First-principles data

r²SCAN run on MoW₂O₉ (P3̄m1) (remark: doubtful: it includes the strain energy of another functional's geometry) finished: enthalpy of mixing ΔH_mix from the Pm3̄m end members WO₃ and MoO₃ = 1.384 meV/atom
LAK run on Mo₂WO₉ (P3̄m1) (remark: doubtful: it includes the strain energy of another functional's geometry) finished: enthalpy of mixing ΔH_mix from the Pm3̄m end members WO₃ and MoO₃ = 1.285 meV/atom